First-principles data

formula & space group & theory & result & experiment \\
\hline
aluminum(III) oxide & #160 & SCAN+rVV10 & calculated minimum direct energy gap 5.061 eV & Al2O3 (α (corundum), R-3c): band gap = 9.0 eV (approximate value) \\
N2OSr3Zn & #123 & revM06 & calculated minimum direct energy gap 3.297 eV & - \\
potassium copper hydride (KCuH2) & #12 & AM05 & V/N 16.0 A^3/atom & - \\
KNa2BN2 & I4/mmm & PET-MAD-S 1.6 (machine-learned potential) & V/N 15.1 A^3/atom & - \\